Relaxed structures from a DFT study of the reaction NH3(g) + CH3* → NH2* + CH4(g) (exchange with a surface group; the molecule's H atom bonds to the surface group's C atom, and the rest of the molecule stays on the surface) at a surface Ga atom on otherwise clean GaN(10-10), strained by +1.5% in its plane

They can include metastable forms and reference structures, such as a clean host or a free molecule. Learned potentials proposed many of the starting structures, and made any amorphous part.

A slab (CGa48H20N48), relaxed in r2SCAN+rVV10 with the first 48 atoms held:
117
Lattice="12.8982 0 0 0 10.5034 0 0 0 25" pbc="T T F"
H 0 4.724 6
H 3.225 4.724 6
H 6.449 4.724 6
H 9.674 4.724 6
H 0 9.976 6
H 3.225 9.976 6
H 6.449 9.976 6
H 9.674 9.976 6
H 0 2.318 6.527
H 3.225 2.318 6.527
H 6.449 2.318 6.527
H 9.674 2.318 6.527
H 0 7.569 6.527
H 3.225 7.569 6.527
H 6.449 7.569 6.527
H 9.674 7.569 6.527
Ga 0 0 7.479
Ga 3.225 0 7.479
Ga 6.449 0 7.479
Ga 9.674 0 7.479
N 0 1.978 7.479
N 3.225 1.978 7.479
N 6.449 1.978 7.479
N 9.674 1.978 7.479
Ga 0 5.252 7.479
Ga 3.225 5.252 7.479
Ga 6.449 5.252 7.479
Ga 9.674 5.252 7.479
N 0 7.23 7.479
N 3.225 7.23 7.479
N 6.449 7.23 7.479
N 9.674 7.23 7.479
Ga 1.612 2.626 8.386
Ga 4.837 2.626 8.386
Ga 8.061 2.626 8.386
Ga 11.286 2.626 8.386
N 1.612 4.604 8.386
N 4.837 4.604 8.386
N 8.061 4.604 8.386
N 11.286 4.604 8.386
Ga 1.612 7.878 8.386
Ga 4.837 7.878 8.386
Ga 8.061 7.878 8.386
Ga 11.286 7.878 8.386
N 1.612 9.856 8.386
N 4.837 9.856 8.386
N 8.061 9.856 8.386
N 11.286 9.856 8.386
N 4.837 1.948 10.201
N 1.621 1.957 10.211
N 8.053 1.957 10.211
N 11.286 1.951 10.21
Ga 1.612 5.208 10.226
Ga 4.837 5.22 10.215
Ga 8.061 5.208 10.226
Ga 11.286 5.212 10.23
N 1.613 7.197 10.209
N 4.837 7.204 10.209
N 8.061 7.197 10.209
N 11.286 7.2 10.21
Ga 1.612 10.475 10.225
Ga 4.837 10.469 10.225
Ga 8.062 10.475 10.225
Ga 11.286 10.467 10.228
Ga 0.005 2.63 11.07
Ga 3.25 2.614 11.107
Ga 6.423 2.614 11.107
Ga 9.668 2.629 11.07
N 0.003 4.585 11.121
N 3.239 4.58 11.117
N 6.434 4.58 11.117
N 9.671 4.585 11.121
Ga 0 7.885 11.07
Ga 3.221 7.895 11.062
Ga 6.452 7.895 11.062
Ga 9.674 7.885 11.07
N 0.001 9.838 11.115
N 3.222 9.841 11.111
N 6.451 9.841 11.111
N 9.673 9.838 11.115
N 0 1.93 12.969
N 3.242 1.949 12.962
N 6.431 1.949 12.962
N 9.674 1.93 12.969
Ga 0.001 5.207 13.048
Ga 3.188 5.207 12.979
Ga 6.486 5.207 12.979
Ga 9.673 5.207 13.047
N 0.002 7.178 12.968
N 3.222 7.173 12.961
N 6.451 7.173 12.961
N 9.672 7.178 12.968
Ga 0 10.464 13.041
Ga 3.22 10.488 13.033
Ga 6.453 10.488 13.033
Ga 9.674 10.464 13.041
Ga 4.837 8.031 13.528
Ga 1.628 2.752 13.557
Ga 8.045 2.752 13.557
Ga 11.286 2.766 13.564
Ga 1.613 8.025 13.56
Ga 8.061 8.025 13.559
Ga 11.286 8.018 13.563
N 1.619 4.56 13.804
N 4.837 4.565 13.789
N 8.055 4.56 13.804
N 11.286 4.566 13.803
N 1.615 9.822 13.794
N 4.837 9.818 13.767
N 8.059 9.822 13.794
N 11.286 9.817 13.796
Ga 4.837 2.569 13.976
H 4.837 4.864 14.765
C 4.839 2.11 15.877
H 4.839 1.027 16.002
H 3.958 2.52 16.378
H 5.722 2.519 16.375

A slab (CGa48H23N49), relaxed in r2SCAN+rVV10 with the first 48 atoms held:
121
Lattice="12.8982 0 0 0 10.5034 0 0 0 25" pbc="T T F"
H 0 4.724 6
H 3.225 4.724 6
H 6.449 4.724 6
H 9.674 4.724 6
H 0 9.976 6
H 3.225 9.976 6
H 6.449 9.976 6
H 9.674 9.976 6
H 0 2.318 6.527
H 3.225 2.318 6.527
H 6.449 2.318 6.527
H 9.674 2.318 6.527
H 0 7.569 6.527
H 3.225 7.569 6.527
H 6.449 7.569 6.527
H 9.674 7.569 6.527
Ga 0 0 7.479
Ga 3.225 0 7.479
Ga 6.449 0 7.479
Ga 9.674 0 7.479
N 0 1.978 7.479
N 3.225 1.978 7.479
N 6.449 1.978 7.479
N 9.674 1.978 7.479
Ga 0 5.252 7.479
Ga 3.225 5.252 7.479
Ga 6.449 5.252 7.479
Ga 9.674 5.252 7.479
N 0 7.23 7.479
N 3.225 7.23 7.479
N 6.449 7.23 7.479
N 9.674 7.23 7.479
Ga 1.612 2.626 8.386
Ga 4.837 2.626 8.386
Ga 8.061 2.626 8.386
Ga 11.286 2.626 8.386
N 1.612 4.604 8.386
N 4.837 4.604 8.386
N 8.061 4.604 8.386
N 11.286 4.604 8.386
Ga 1.612 7.878 8.386
Ga 4.837 7.878 8.386
Ga 8.061 7.878 8.386
Ga 11.286 7.878 8.386
N 1.612 9.856 8.386
N 4.837 9.856 8.386
N 8.061 9.856 8.386
N 11.286 9.856 8.386
N 1.622 1.957 10.208
N 4.83 1.951 10.201
N 8.052 1.957 10.209
N 11.292 1.954 10.21
Ga 1.612 5.205 10.226
Ga 4.833 5.216 10.217
Ga 8.062 5.208 10.226
Ga 11.29 5.208 10.232
N 1.613 7.196 10.207
N 4.837 7.203 10.209
N 8.061 7.198 10.209
N 11.286 7.199 10.209
Ga 1.612 10.482 10.219
Ga 4.836 10.476 10.223
Ga 8.062 10.476 10.226
Ga 11.286 10.473 10.225
Ga 0.022 2.63 11.092
Ga 3.236 2.616 11.131
Ga 6.42 2.613 11.1
Ga 9.671 2.628 11.062
N 0.005 4.588 11.125
N 3.237 4.584 11.119
N 6.435 4.58 11.116
N 9.671 4.585 11.121
Ga 0.001 7.877 11.066
Ga 3.221 7.888 11.059
Ga 6.451 7.895 11.059
Ga 9.675 7.885 11.067
N 0.004 9.832 11.112
N 3.219 9.837 11.11
N 6.449 9.842 11.113
N 9.675 9.838 11.118
N 0.002 1.936 12.957
N 6.435 1.949 12.957
N 9.67 1.931 12.962
N 3.239 1.957 12.961
Ga 3.161 5.194 12.985
Ga 6.484 5.209 12.976
Ga 9.678 5.207 13.047
N 0.006 7.182 12.969
N 3.218 7.178 12.962
N 6.45 7.177 12.961
N 9.674 7.18 12.968
Ga 3.229 10.501 13.005
Ga 6.453 10.488 13.033
Ga 9.674 10.467 13.041
Ga 12.888 10.476 13.008
Ga 0.026 5.193 13.055
Ga 8.047 2.758 13.546
Ga 11.29 2.766 13.537
Ga 4.833 8.034 13.523
Ga 1.612 8.032 13.557
Ga 8.062 8.027 13.555
Ga 11.289 8.021 13.557
Ga 1.626 2.699 13.769
N 1.62 4.559 13.841
N 4.834 4.567 13.783
N 8.055 4.565 13.805
N 11.291 4.565 13.803
N 1.613 9.84 13.822
N 4.832 9.824 13.777
N 8.059 9.823 13.8
N 11.291 9.822 13.804
Ga 4.833 2.573 13.944
H 4.837 4.865 14.76
H 1.578 0.672 15.227
N 1.604 1.668 15.539
C 4.907 2.121 15.864
H 4.593 1.088 16.033
H 2.448 1.814 16.085
H 0.803 1.859 16.131
H 5.938 2.202 16.221
H 4.309 2.803 16.477

A slab (CGa48H23N49), relaxed in r2SCAN+rVV10 with the first 48 atoms held:
121
Lattice="12.8982 0 0 0 10.5034 0 0 0 25" pbc="T T F"
H 0 4.724 6
H 3.225 4.724 6
H 6.449 4.724 6
H 9.674 4.724 6
H 0 9.976 6
H 3.225 9.976 6
H 6.449 9.976 6
H 9.674 9.976 6
H 0 2.318 6.527
H 3.225 2.318 6.527
H 6.449 2.318 6.527
H 9.674 2.318 6.527
H 0 7.569 6.527
H 3.225 7.569 6.527
H 6.449 7.569 6.527
H 9.674 7.569 6.527
Ga 0 0 7.479
Ga 3.225 0 7.479
Ga 6.449 0 7.479
Ga 9.674 0 7.479
N 0 1.978 7.479
N 3.225 1.978 7.479
N 6.449 1.978 7.479
N 9.674 1.978 7.479
Ga 0 5.252 7.479
Ga 3.225 5.252 7.479
Ga 6.449 5.252 7.479
Ga 9.674 5.252 7.479
N 0 7.23 7.479
N 3.225 7.23 7.479
N 6.449 7.23 7.479
N 9.674 7.23 7.479
Ga 1.612 2.626 8.386
Ga 4.837 2.626 8.386
Ga 8.061 2.626 8.386
Ga 11.286 2.626 8.386
N 1.612 4.604 8.386
N 4.837 4.604 8.386
N 8.061 4.604 8.386
N 11.286 4.604 8.386
Ga 1.612 7.878 8.386
Ga 4.837 7.878 8.386
Ga 8.061 7.878 8.386
Ga 11.286 7.878 8.386
N 1.612 9.856 8.386
N 4.837 9.856 8.386
N 8.061 9.856 8.386
N 11.286 9.856 8.386
N 1.625 1.958 10.211
N 4.829 1.951 10.202
N 8.054 1.956 10.206
N 11.292 1.954 10.208
Ga 1.613 5.204 10.227
Ga 4.832 5.216 10.217
Ga 8.062 5.208 10.226
Ga 11.289 5.208 10.232
N 1.614 7.196 10.207
N 4.836 7.203 10.209
N 8.061 7.198 10.209
N 11.285 7.199 10.209
Ga 1.613 10.482 10.22
Ga 4.835 10.476 10.223
Ga 8.062 10.475 10.225
Ga 11.286 10.473 10.225
Ga 0.022 2.631 11.09
Ga 3.238 2.616 11.137
Ga 6.421 2.614 11.096
Ga 9.671 2.628 11.06
N 0.005 4.589 11.124
N 3.237 4.583 11.121
N 6.434 4.581 11.115
N 9.671 4.585 11.121
Ga 0.001 7.877 11.066
Ga 3.221 7.889 11.061
Ga 6.451 7.893 11.059
Ga 9.675 7.886 11.067
N 0.004 9.832 11.111
N 3.218 9.838 11.113
N 6.45 9.84 11.111
N 9.675 9.838 11.117
N 6.439 1.948 12.944
N 0 1.936 12.951
N 9.67 1.93 12.961
N 3.242 1.958 12.975
Ga 3.162 5.193 12.987
Ga 6.481 5.206 12.977
Ga 9.676 5.207 13.048
N 0.006 7.183 12.969
N 3.218 7.178 12.964
N 6.448 7.175 12.962
N 9.673 7.181 12.969
Ga 3.229 10.501 13.011
Ga 6.454 10.489 13.027
Ga 9.673 10.467 13.041
Ga 12.887 10.476 13.006
Ga 0.024 5.195 13.053
Ga 8.046 2.757 13.544
Ga 11.289 2.767 13.532
Ga 4.834 8.036 13.525
Ga 1.612 8.033 13.559
Ga 8.06 8.026 13.555
Ga 11.288 8.022 13.557
Ga 1.621 2.701 13.766
N 1.618 4.561 13.84
N 4.831 4.559 13.788
N 8.053 4.564 13.805
N 11.29 4.565 13.802
N 1.612 9.841 13.825
N 4.834 9.825 13.776
N 8.058 9.823 13.8
N 11.291 9.823 13.804
Ga 4.844 2.563 13.954
H 4.836 4.862 14.763
H 1.564 0.679 15.232
N 1.537 1.678 15.538
H 5.853 1.277 15.889
C 5.113 2.08 15.851
H 0.689 1.841 16.07
H 2.331 1.862 16.142
H 4.24 1.699 16.385
H 5.501 2.933 16.414

A slab (CGa48H23N49), relaxed in r2SCAN+rVV10 with the first 48 atoms held:
121
Lattice="12.8982 0 0 0 10.5034 0 0 0 25" pbc="T T F"
H 0 4.724 6
H 3.225 4.724 6
H 6.449 4.724 6
H 9.674 4.724 6
H 0 9.976 6
H 3.225 9.976 6
H 6.449 9.976 6
H 9.674 9.976 6
H 0 2.318 6.527
H 3.225 2.318 6.527
H 6.449 2.318 6.527
H 9.674 2.318 6.527
H 0 7.569 6.527
H 3.225 7.569 6.527
H 6.449 7.569 6.527
H 9.674 7.569 6.527
Ga 0 0 7.479
Ga 3.225 0 7.479
Ga 6.449 0 7.479
Ga 9.674 0 7.479
N 0 1.978 7.479
N 3.225 1.978 7.479
N 6.449 1.978 7.479
N 9.674 1.978 7.479
Ga 0 5.252 7.479
Ga 3.225 5.252 7.479
Ga 6.449 5.252 7.479
Ga 9.674 5.252 7.479
N 0 7.23 7.479
N 3.225 7.23 7.479
N 6.449 7.23 7.479
N 9.674 7.23 7.479
Ga 1.612 2.626 8.386
Ga 4.837 2.626 8.386
Ga 8.061 2.626 8.386
Ga 11.286 2.626 8.386
N 1.612 4.604 8.386
N 4.837 4.604 8.386
N 8.061 4.604 8.386
N 11.286 4.604 8.386
Ga 1.612 7.878 8.386
Ga 4.837 7.878 8.386
Ga 8.061 7.878 8.386
Ga 11.286 7.878 8.386
N 1.612 9.856 8.386
N 4.837 9.856 8.386
N 8.061 9.856 8.386
N 11.286 9.856 8.386
N 1.622 1.957 10.208
N 4.83 1.951 10.201
N 8.052 1.957 10.209
N 11.292 1.955 10.209
Ga 1.612 5.205 10.226
Ga 4.833 5.217 10.217
Ga 8.062 5.208 10.225
Ga 11.291 5.208 10.232
N 1.613 7.196 10.207
N 4.837 7.203 10.209
N 8.061 7.198 10.209
N 11.286 7.199 10.209
Ga 1.612 10.482 10.219
Ga 4.836 10.476 10.223
Ga 8.062 10.476 10.225
Ga 11.286 10.473 10.225
Ga 0.021 2.63 11.092
Ga 3.235 2.617 11.13
Ga 6.419 2.613 11.1
Ga 9.671 2.628 11.062
N 0.005 4.588 11.125
N 3.236 4.584 11.118
N 6.435 4.581 11.115
N 9.671 4.585 11.122
Ga 0.001 7.878 11.066
Ga 3.22 7.889 11.059
Ga 6.451 7.895 11.059
Ga 9.675 7.885 11.067
N 0.004 9.832 11.111
N 3.219 9.837 11.11
N 6.449 9.842 11.114
N 9.675 9.839 11.118
N 0.002 1.937 12.958
N 6.435 1.949 12.958
N 9.669 1.931 12.962
N 3.24 1.958 12.96
Ga 3.161 5.194 12.985
Ga 6.484 5.21 12.974
Ga 9.678 5.208 13.046
N 0.006 7.182 12.969
N 3.217 7.178 12.962
N 6.449 7.178 12.96
N 9.674 7.181 12.968
Ga 3.229 10.502 13.005
Ga 6.453 10.489 13.034
Ga 9.675 10.467 13.041
Ga 12.888 10.478 13.009
Ga 0.026 5.193 13.056
Ga 8.047 2.76 13.545
Ga 11.289 2.767 13.537
Ga 4.833 8.035 13.523
Ga 1.613 8.033 13.559
Ga 8.061 8.027 13.555
Ga 11.29 8.021 13.557
Ga 1.626 2.698 13.768
N 1.62 4.559 13.841
N 4.835 4.569 13.781
N 8.055 4.566 13.805
N 11.291 4.566 13.803
N 1.613 9.84 13.823
N 4.831 9.825 13.778
N 8.059 9.824 13.799
N 11.292 9.822 13.804
Ga 4.833 2.575 13.944
H 4.838 4.868 14.758
H 1.582 0.673 15.228
N 1.604 1.67 15.537
C 4.911 2.146 15.867
H 4.67 1.096 16.048
H 2.445 1.821 16.087
H 0.799 1.856 16.126
H 5.926 2.317 16.235
H 4.256 2.79 16.463

A slab (Ga48H19N49), relaxed in r2SCAN+rVV10 with the first 48 atoms held:
116
Lattice="12.8982 0 0 0 10.5034 0 0 0 25" pbc="T T F"
H 0 4.724 6
H 3.225 4.724 6
H 6.449 4.724 6
H 9.674 4.724 6
H 0 9.976 6
H 3.225 9.976 6
H 6.449 9.976 6
H 9.674 9.976 6
H 0 2.318 6.527
H 3.225 2.318 6.527
H 6.449 2.318 6.527
H 9.674 2.318 6.527
H 0 7.569 6.527
H 3.225 7.569 6.527
H 6.449 7.569 6.527
H 9.674 7.569 6.527
Ga 0 0 7.479
Ga 3.225 0 7.479
Ga 6.449 0 7.479
Ga 9.674 0 7.479
N 0 1.978 7.479
N 3.225 1.978 7.479
N 6.449 1.978 7.479
N 9.674 1.978 7.479
Ga 0 5.252 7.479
Ga 3.225 5.252 7.479
Ga 6.449 5.252 7.479
Ga 9.674 5.252 7.479
N 0 7.23 7.479
N 3.225 7.23 7.479
N 6.449 7.23 7.479
N 9.674 7.23 7.479
Ga 1.612 2.626 8.386
Ga 4.837 2.626 8.386
Ga 8.061 2.626 8.386
Ga 11.286 2.626 8.386
N 1.612 4.604 8.386
N 4.837 4.604 8.386
N 8.061 4.604 8.386
N 11.286 4.604 8.386
Ga 1.612 7.878 8.386
Ga 4.837 7.878 8.386
Ga 8.061 7.878 8.386
Ga 11.286 7.878 8.386
N 1.612 9.856 8.386
N 4.837 9.856 8.386
N 8.061 9.856 8.386
N 11.286 9.856 8.386
N 1.597 1.948 10.182
N 4.85 1.948 10.183
N 8.048 1.961 10.233
N 11.3 1.959 10.232
Ga 1.602 5.21 10.222
Ga 4.839 5.222 10.212
Ga 8.064 5.206 10.23
Ga 11.292 5.204 10.237
N 1.606 7.195 10.206
N 4.846 7.201 10.206
N 8.059 7.198 10.213
N 11.287 7.198 10.211
Ga 1.604 10.473 10.219
Ga 4.838 10.473 10.218
Ga 8.063 10.475 10.231
Ga 11.291 10.474 10.233
Ga 3.22 2.623 11.023
Ga 3.221 7.878 11.046
Ga 0.038 2.624 11.137
Ga 6.412 2.614 11.122
Ga 9.678 2.629 11.087
N 0.007 4.58 11.129
N 3.238 4.589 11.098
N 6.432 4.578 11.129
N 9.67 4.586 11.127
Ga -0.001 7.887 11.076
Ga 6.452 7.898 11.065
Ga 9.677 7.885 11.071
N 0.003 9.843 11.129
N 3.223 9.814 11.076
N 6.447 9.849 11.125
N 9.674 9.839 11.121
N 3.22 1.907 12.763
N 9.674 1.936 12.992
Ga 3.156 5.215 12.959
Ga 6.486 5.211 12.987
N 0.006 7.169 12.97
N 3.23 7.179 12.95
N 6.442 7.179 12.974
N 9.673 7.178 12.972
Ga 3.211 10.473 12.957
Ga 9.678 10.466 13.048
N 0.071 1.947 13.057
N 6.382 1.956 13.052
Ga 0.029 5.18 13.06
Ga 9.684 5.203 13.053
Ga 0.013 10.485 13.065
Ga 6.443 10.484 13.053
Ga 4.828 8.049 13.534
Ga 8.042 2.757 13.585
Ga 11.321 2.755 13.592
Ga 1.612 8.021 13.557
Ga 8.064 8.025 13.56
Ga 11.295 8.017 13.562
Ga 4.666 2.592 13.821
Ga 1.785 2.705 13.816
N 4.824 4.55 13.793
N 1.636 4.565 13.825
N 8.054 4.567 13.814
N 11.293 4.561 13.807
N 1.634 9.82 13.797
N 4.815 9.842 13.79
N 8.056 9.823 13.8
N 11.291 9.816 13.802
H 4.799 4.851 14.768
N 3.308 2.338 15.314
H 3.3 1.373 15.644
H 3.317 2.93 16.14
